PtCuAl (P-3m1) was studied in DFT (r2SCAN), where its density of states within about 0.2 eV of the Fermi energy equals 0.293 states/eV per atom.

Neutral antisite arsenic on the aluminum sublattice (AsAl) (next to 3 As and 1 P) in Al3B2P3As2 (R3m, #160) (relative to the pure elements, supercell of 70 atoms) was studied in DFT (r2SCAN), where its formation energy equals 2.47 eV.

Within DFT (r2SCAN), a neutral germanium vacancy defect (VGe) (site 2 of 2) in ZrGe5N8 (I-4, #82) (28-atom simulation cell) (remark: doubtful: the cell, or its vacuum, may be too small for this result) is found to have a net spin magnetization integrated over the cell of 2 μB and a largest local magnetic moment (spin contribution) of 0.624 μB.

Within BEEF-vdW, HfZrO (P3m1, #156) is found to have a density of states within about 0.4 eV of the Fermi energy of 0.298 states/eV per atom.

Within DFT (PBEsol), an iron substitutional on vanadium (Fe(V)) in VMoPtNi (Pmmm, #47) (1 out of 8) is found to have a density of states within about 0.4 eV of the Fermi energy of 0.882 states/eV per atom, a spin polarisation of the electronic states near the Fermi level of 0.95 %, a net spin magnetization integrated over the cell of 3.033 μB and a largest local magnetic moment (spin contribution) of 2.291 μB.

Within HISS, ordered Rb0.8K0.2F (I4/m, #87) (remark: doubtful) is found to have a harmonic average of the effective mass of holes over crystal directions of 2.682 m_0.

Within optB88-vdW, the (001) Pt3Ag2 surface (I4/mmm, #139) (10.1 Å slab) is found to have a density of states within about 0.2 eV of the Fermi energy of 1.207 states/eV per atom.

Within DFT (r2SCAN), a neutral Bi vacancy (8-fold site) in Ba5Bi2O2 (P4/mmm) (36-atom cell) is found to have an average displacement of first-nearest-neighbor atoms away from the defect site of -0.006 Å and a greatest distance moved by any host atom of 0.039 Å.